First-principles data

When InAl2AsSb2 in Cm is calculated with LDA, the computed minimum direct band gap is 0.628 eV.
We ran GW (G₀W₀@PBE) on SnSiC2 in P63mc (-2.4% biaxial strain in the (0001) plane) and found that its computed minimum direct band gap is 2.723 eV.
We ran PBE on GaTaO4 (gallium tantalum oxide) in Cmc2_1 ((010) plane strained biaxially by -2%) and found that its computed minimum direct band gap is 2.332 eV.
We ran HSE06@PBE on AlCl3 in C2/m (+2.4% biaxial strain in the (001) plane) and found that its computed minimum direct band gap is 6.586 eV.